formula & space group & case & functional & result \\
\hline
Au3InSb & Cmcm & - & DFT-r2SCAN & average Au Bader charge -0.47 e; average In Bader charge 0.84 e; average Sb Bader charge 0.56 e \\
CaAsP2 & P-1 & - & DFT-r2SCAN & solar absorptance of an opaque sample 63 %; daylight transmission at 10 nm thickness 40 %; width of the hyperbolic region 0.00 eV; mean imaginary dielectric constant ε₂ due to interband transitions at wavelengths of 800 to 2500 nm 1.4 \\
Ra3CoO5 & I4/mcm & - & DFT-HSE06 & largest unsigned sphere-projected magnetic moment among cobalt sites 3.05 μB; largest unsigned sphere-projected magnetic moment among oxygen sites 0.38 μB \\
Ca6RuTe2 & P-62m & 99Ru Mössbauer parameters & r²SCAN+rVV10 & chemical isomer shift of Ru relative to ruthenium metal -0.19 mm/s; electric quadrupole interaction parameter eQV_zz for ruthenium 0.38 mm/s; principal component of the electric field gradient at the ruthenium site 4.96 ×10²¹ V/m²; quadrupole asymmetry parameter for ruthenium 0.00 \\
Sr2Pt4Ge3Sb & P-4m2 & - & DFT-r2SCAN & Sb 5s orbital occupancy per atom 1.6; DOS-weighted average of E − EF over occupied Sb 5s states -10.10 eV; Sb 5p orbital occupancy per atom 3.5; DOS-weighted average of E − EF over occupied Sb 5p states -4.03 eV \\
ordered K0.5Na0.5GaI2 & P2/m & - & r²SCAN+rVV10 & K 3p orbital occupancy per atom 6.0; K 3p-band center vs. VBM (occupied states) -13.29 eV; Ga 4s orbital occupancy per atom 2.0; Ga 4s-band center vs. VBM (occupied states) -3.39 eV; Ga 4p orbital occupancy per atom 1.0; I 5p orbital occupancy per atom 5.4 \\
Sr4Rh & Cmce & - & r²SCAN+rVV10 & compression modulus 16 GPa \\
TaNb6Sn & Pm-3 & - & DFT-r2SCAN & Ta 5d orbital occupancy per atom 3.8; DOS-weighted average of E − EF over occupied Ta 5d states -1.86 eV; Nb 4d orbital occupancy per atom 4.3; DOS-weighted average of E − EF over occupied Nb 4d states -1.83 eV; Sn 5s orbital occupancy per atom 1.2; DOS-weighted average of E − EF over occupied Sn 5s states -8.45 eV \\
C5H6AgNO3 & P21 & - & r²SCAN+rVV10 & VB1–VB2 splitting 0.00 eV \\
Bi2Cu2ScO4S2 & I4/mmm & - & r²SCAN+rVV10 & Sc 3d orbital occupancy per atom 1.1; DOS-weighted average of E − EF over occupied Sc 3d states -3.87 eV; O 2p orbital occupancy per atom 5.0; DOS-weighted average of E − EF over occupied O 2p states -3.59 eV; S 3p orbital occupancy per atom 4.9; DOS-weighted average of E − EF over occupied S 3p states -3.58 eV \\
ZrPt2Zn & Pmmn & - & DFT-r2SCAN & bare plasma frequency ωpl 4.45 eV; root-mean-square Fermi velocity 6.06 ×10⁵ m/s; ρ0λ product 15.9 ×10⁻¹⁶ Ω m²; plasma frequency along the direction where it is lowest 3.69 eV; highest plasma frequency ωp in any direction 5.17 eV; product of bulk resistivity and mean free path (ρ0λ) along the optimal axis 12.0 ×10⁻¹⁶ Ω m² \\
ScRuIrSn & F-43m & - & DFT-r2SCAN & calculated bandgap 0.0 eV \\